First-principles data

According to HSE06, O adatom on free-standing monolayer 2H-MoSe₂ (remark: the same atoms are lower as another defect; such sites, shapes and spins missed their lab check) has a net magnetic moment from spin at q = 0 of 0.0 Bohr magnetons, a distance from O to the nearest Se atom, charge state q = 0 of 1.64 Å, a height of oxygen above the surface atomic plane of the 2D layer (charge state 0) of 1.51 Å, a Bader charge on O (q = 0) of -0.99 e, a net magnetic moment from spin at q = -1 of 1 Bohr magnetons and a distance from O to the nearest Se atom, charge state q = -1 of 1.64 Å. At the HSE06 level, an In dangling-bond defect (two In–P back bonds, one In–O) in the interfacial region of Al₂O₃ on In-terminated InP(001) (in the InP layer, 0.3 Å from its lower cation-terminated (001) boundary with Al₂O₃ (interface 2)) (remark: one site in one model) shows an integrated spin density in charge state -1 of 0.00 Bohr magnetons, a distance from the In atom to its nearest bonded neighbor, O, in the -1 charge state of 2.176 Å and an IAO charge of the In atom, charge state -1 of 0.53 e.